First-principles data

| Compound | Space group | Case | Functional | Remark | Result |
|---|---|---|---|---|---|
| gaseous SnMe3Ph | - | name: trimethyl(phenyl)tin | G0W0@ωB97X-D3(BJ)//ωB97X-D3(BJ) | - | binding energy of occupied level 1 (counted from the highest, with levels of like energy grouped) 9.0 eV |
| β-Ga2O3 | C2/m | Se on O's site, on the O site with 3 Ga neighbours at a mean 1.91 Å, net spin 0 μB at charge +4 and 1 μB at charge +3, in a metastable form at charge +4 | hybrid DFT (HSE06) | it has rearranged away from the named sites; one charge is never the lowest (negative U); an unsure charge correction; the carrier changes its orbital on the way; from an extrapolated curve; such barriers missed their lab check, and real ones can be far lower | classical capture barrier from the configuration-coordinate curves (electron capture at charge +4) 0.07 eV |
| Mg/Hf co-substituted GaN in the layered hexagonal phase, kept flat, with cation-site fractions of 8.33% and 8.33%, respectively | - | in-plane lattice fixed to that of wurtzite (0001) at -2% biaxial strain, one Ga40Mg4Hf4N48 special quasirandom structure | DFT-LDA | not checked against measurements | energy relative to the wurtzite film 551.4 meV per formula unit |
| (0001) surface of α-Al2O3, hydroxylated with 5.1 terminal and 5.1 bridging OH per nm² | - | reaction O-H* + ZrCl4 → O-ZrCl3* + HCl (first ligand exchange), 1.37 nm² surface cell | transition-state theory on HSE06-D3(BJ)//r2SCAN+rVV10 | r2SCAN+rVV10 missed its lab check on barriers; other bonds change too; the products lie above the transition state | log10 of the rate constant of crossing the barrier in s⁻¹ (from the adsorbed state, 100 °C) -2.3; log10 of the rate constant of crossing the barrier in s⁻¹ (from the adsorbed state, 200 °C) 0.7; log10 of the rate constant of crossing the barrier in s⁻¹ (from the adsorbed state, 300 °C) 2.6; log10 of the rate constant of crossing the barrier in s⁻¹ (from the adsorbed state, 400 °C) 4.0 |